Computed values

* LiMgIr₄Sn₄ (P2₁/m), 2/2 SL: DFT (r2SCAN) mean Mg–neighbor distance (12 nearest neighbors) 2.953 Å, mean Li–neighbor distance (12 nearest neighbors) 2.914 Å